Simulation summary

Compound, System, Method, Remark, Result
"Ru (0001), bare", "reaction Hf(OiPr)4 → C12H27HfO4* + H* (by C-H scission; Hf(OiPr)4 = tetraisopropoxohafnium), 1.57 nm² cell", r2SCAN+rVV10, not checked against measurements, E(adsorbed products) − E(separated reactants) -3.67 eV
hydroxylated rutile SnO2(110) with 4.7 on-top OH and 4.7 bridging OH per square nanometre, "reaction O-H* + O-GaMe2* → (O)2GaMe* + CH4 (later ligand exchange; following O-H* + GaMe3 → O-GaMe2* + CH4; the grafted Ga is bonded to one O and one OH of the surface), 1.29 nm² cell", HSE06-D3(BJ)//r2SCAN+rVV10, not checked against measurements; sensitive to the slab's thickness, "ΔE_rxn (separated products, best site found) 0.39 eV"
clean tetragonal SrTiO3(001) with TiO2 as the outermost layer, "etch step COF2(g) → COF (on 1 O and 1 Ti) + F (on 1 Ti) (COF2 breaking its C-F bond), 1.21 nm² cell", HSE06-D3(BJ)//r2SCAN+rVV10, not checked against measurements, ΔE from the separated reactants to the product -2.97 eV
"native oxide of tungsten, modeled as amorphous WO3 with 4.1 OH per nm²", "reaction Ru(dmbd)(CO)3 → Ru(dmbd)(CO)2* + CO (Ru(dmbd)(CO)3 = tricarbonyl(2,3-dimethylbutadiene)ruthenium), 1.46 nm² cell", optB88-vdW//r2SCAN+rVV10, not checked against measurements; one patch of a glass that a learned potential made, E(adsorbed products) − E(separated reactants) 0.47 eV; ΔE_r for non-interacting reactants going to non-interacting products 0.64 eV; by-product desorption energy 0.17 eV
conversion of adsorbed MoOCl4 and adsorbed zinc into adsorbed MoOCl3 and adsorbed ZnCl on Mo(110), -, optB88-vdW//rev-vdW-DF2, this method puts whole depositions too far uphill, reaction energy for separately adsorbed reactants and products -0.47 eV
the reaction Al(C2H5)(Cp)* → Al(C2H5)* + (Cp)* on Al-terminated Al3Ti(110), -, RPBE//rev-vdW-DF2, this method puts whole depositions too far uphill, reaction energy for separately adsorbed reactants and products -0.27 eV
splitting of CH3NH2* into CH3* + NH2* on the mixed aluminum/cobalt-terminated CoAl(110) surface, -, rev-vdW-DF2, not checked against measurements, reaction energy for separately adsorbed reactants and products -0.40 eV
CH2CH(CH)O* dissociation into CH2CHO* and CH* on Ir(111), -, RPBE//rev-vdW-DF2, not checked against measurements, reaction energy for separately adsorbed reactants and products -1.08 eV